## calcium iron oxide (CaFeO₂) (P4̄2₁m), point defect Bᵢ
r²SCAN+U results
E_bind (single B interstitial): -3.23 eV
change in cell volume induced by one extra boron atom: 20.4 Å^3
B-induced change in net cell magnetic moment (one atom added): 1 μB

## CaHf4N5 (I4/m)
r2SCAN results
bulk elastic modulus: 247 GPa

## tin telluride (SnTe₅) (P2/m)
r2SCAN results
shear elastic modulus: 12 GPa
elastic modulus (E): 32 GPa

## Mg-Ag-Ga compound Mg₂AgGa₃ (Cmcm), point defect V_Ga (q = 0), gallium chemical potential at its upper limit
r2SCAN results
defect formation energy: -0.1 eV